[DFT (PBEsol)] HfO₂:Ba (Pca2₁, 3.12% cation-site substitution, 1.56% of O sites vacant for charge balance), (001) film, in-plane biaxial strain 0%, a single quasi-random Hf₃₁BaO₆₃ configuration (remark: not checked against measurements): theoretical band gap (counting any defect levels) = 3.9 eV
[RPBE//r2SCAN+rVV10] amorphous SiO2 with 4.1 OH per nm², etch step (*O)SiF3 + H2O(g) → *OH + SiF3(OH)(g) (H2O breaking the last Si-O back bond; once the site has reacted with 2 HF), at a site where one Si atom starts bonded to F at 1.56, F at 1.57, F at 1.57, O at 1.60 Å, 1.45 nm² cell (remark: not checked against measurements; a better way to the gas may need less; one patch of a glass that a learned potential made; one site of one small amorphous model; the surface is metastable, as it has a lower form): desorption energy of the gaseous product = 0.03 eV
[a collision-limit estimate on r2SCAN-D4//PBE0-D3(BJ)] the gas-phase reaction GaMe2(CH2tBu) → GaMe2 + CH2tBu (remark: not checked against measurements): log10 of an upper bound on the high-pressure rate constant in s⁻¹ (200 °C) = -11.0, log10 of an upper bound on the high-pressure rate constant in s⁻¹ (300 °C) = -5.7, log10 of an upper bound on the high-pressure rate constant in s⁻¹ (400 °C) = -1.9
[HSE06 hybrid DFT] wurtzite AlN in P63mc, Cl on N's site, charge +1, spin 1/2, about Cs symmetry, nucleus: Al with 4 N at 1.87 to 1.90 Å, 3.32 Å from the atom with the most spin (remark: the isotropic part lacks core polarization): principal ²⁷Al hyperfine value (smallest in size) = 39.9 MHz, principal ²⁷Al hyperfine value (middle in size) = 40.0 MHz, principal ²⁷Al hyperfine value (largest in size) = 44.6 MHz
[optB88-vdW//r2SCAN+rVV10] wurtzite-type CoO(0001) surface with a bridging OH coverage of 5.7 nm⁻² (model of the native oxide of Co), reaction MoCl5 → MoCl4* + Cl* at a full inhibitor layer of butanethiol (bound by BuSH + OH* → C4H9S* + H2O; 5.7 per nm²), lateral cell area: 1.40 nm² (remark: not checked against measurements; a higher saddle may lie on the way; a surface atom is drawn up, over an unknown barrier; from a constrained structure, not a true saddle; its electronic state is in doubt; the top may be a constrained point on the way into the layer; this method nearly closes the oxide's gap): transition-state energy (relative to the separated reactants) = 1.52 eV, shift of the transition-state energy by the inhibitor (inhibited less uninhibited surface, each at its best site) = 5.48 eV
[transition-state theory on rev-vdW-DF2//r2SCAN+rVV10] clean Ru(0001) surface, bis(ethylcyclopentadienyl)ruthenium adsorbed on a full inhibitor layer of methanethiol (bound by MeSH → CH3S* + ½ H2; 6.3 per nm²), less one molecule per cell,, 10 Pa gas pressure, 1.57 nm² cell (remark: not checked against measurements; with estimated vibrations): log10 of the equilibrium fractional coverage by the intact molecule, ignoring reactions (250 °C) = -8.7
[r2SCAN+rVV10] one cobalt atom on free-standing monolayer 1H-MoSe₂ with a vacancy of one molybdenum and three of its selenium neighbours (cut from the upper face), adsorbed from above (remark: this method missed its lab check): height above the sheet's mid-plane = 0.26 Å
[r2SCAN with HSE06 band edges] anatase (TiO₂), Ti-site Ni (Ni_{Ti}) (remark: less sure for a partly filled d or f shell; the host's gap is unsure; this method missed its lab check): transition level above valence band (+3/+2) = 0.54 eV, transition level below conduction band (+3/+2) = 3.09 eV, transition level above valence band (+2/0) = 0.93 eV, transition level below conduction band (+2/0) = 2.71 eV, transition level above valence band (0/-1) = 1.62 eV, transition level below conduction band (0/-1) = 2.02 eV
[scalar-relativistic CCSD(T)] an isolated pair of neutral Rh and Xe atoms, lowest electronic state found, classical scattering by the repulsive part of the potential, by centre-of-mass energy (remark: not checked against measurements; a point of its curve is missing): momentum-transfer cross section (at 100 eV) = 5.42 Å², momentum-transfer cross section (at 300 eV) = 3.55 Å², momentum-transfer cross section (at 1000 eV) = 2.00 Å², momentum-transfer cross section (at 3000 eV) = 1.09 Å²
[LDA on r2SCAN+rVV10 geometries] a free-standing (011) film of 8 cation layers cut from polar orthorhombic (Pca21) HfO2, polar axis c, with 2 × (OH⁻ added on the positive face and H⁺ added on the negative face) per 37 Å² cell (remark: not checked against measurements): energy of the crystal that it was cut from relative to the bulk monoclinic (P21/c) phase = 48.6 meV per cation
[optB88-vdW//r2SCAN+rVV10] bare Co(0001), reaction Ru(EtCp)2 → Ru(EtCp)* + EtCp* (Ru(EtCp)2 = bis(ethylcyclopentadienyl)ruthenium) at a full inhibitor layer of 3-hexyne (bound by hexyne → C6H9* + ½ H2; 3.4 per nm²), 1.47 nm² cell (remark: not checked against measurements; a surface atom is drawn up, over an unknown barrier; from a constrained structure, not a true saddle): transition-state energy (relative to the separated reactants) = 4.87 eV, activation barrier (from the adsorbed state) = 5.77 eV, shift of the transition-state energy by the inhibitor (inhibited less uninhibited surface, each at its best site) = 5.32 eV
[r2SCAN on r2SCAN+rVV10 geometries] amorphous-phase Nb₂O₅, one He atom, most stable site in a single supercell, center 2.77 Å from the nearest unperturbed host atom, shortest guest–host distance d(He–O) = 2.80 Å (remark: not checked against measurements; a learned potential made the glass): solution energy (from the free gas, negative if bound) = 0.02 eV
[HSE06 (partly with r2SCAN force constants) + Boltzmann transport (3- and 4-phonon scattering)] 4H-SiC, 4H polytype, directionally averaged (remark: not checked against measurements): lattice thermal conductivity at 300 K (isotopically pure) = 537 W/(m K)
[rev-vdW-DF2] surface reaction SiH₃N(CH₃)₂(a) → SiH₂N(CH₃)₂(a) + H(a) on the Si termination of HfSi(210) (unit cell axes b < c < a) (remark: not checked against measurements): reaction energy (each species adsorbed separately) = -0.23 eV
[r2SCAN+rVV10] pseudomorphic Pt on Ta(100) (remark: this method missed its lab check on wetting): energy per atom to add monolayer 1 from the unstrained bulk metal (negative if it wets) = -1.80 eV, energy per atom to add monolayer 2 from the unstrained bulk metal = -0.11 eV, energy per atom to add monolayer 3 from the unstrained bulk metal = 0.35 eV, change in surface energy from the first monolayer, against the bulk metal = -2.65 J/m², binding energy per atom of the first monolayer against free atoms (positive if bound) = 7.91 eV, energy per atom to bury the first monolayer under the substrate's top layer = 1.20 eV
[HSE06 hybrid DFT] beta-Si₃N₄ in P6₃/m, N-site O (O_{N}), N site surrounded by 3 Si atoms averaging 1.73 Å away, m_tot(q = +1) = 0 μB, m_tot(q = 0) = 1 μB (remark: one charge is never the lowest (negative U); such energies were too low in their lab check): vertical photoionization energy (electron release from charge 0) = 4.37 eV, vertical emission energy if radiative (hole capture at charge 0) = 1.40 eV